{"formula": "MgTe", "sg": "Fm-3m", "xc": "BLYP+D3(BJ)", "hole conductivity effective mass (directional harmonic mean) [m₀]": 0.309, "G_VRH [GPa]": 41.16, "E_Hill [GPa]": 99.07, "ν_H": 0.203, "polycrystalline longitudinal sound velocity [km/s]": 4.705, "polycrystalline transverse sound velocity [km/s]": 2.871}
{"formula": "HgPb3S4", "sg": "P3m1", "xc": "r2SCAN meta-GGA", "hole conductivity effective mass (directional harmonic mean) [m₀]": 0.694}
{"formula": "Ba3Hf2O9Zr", "sg": "P4/mmm", "case": "uniaxially strained by -1.5% along [001]", "xc": "revPBE", "remark": "doubtful", "hole conductivity effective mass (directional harmonic mean) [m₀]": 1.171}
{"formula": "W3MoS2Se6", "sg": "P3m1", "xc": "rev-vdW-DF2", "hole conductivity effective mass (directional harmonic mean) [m₀]": 0.976}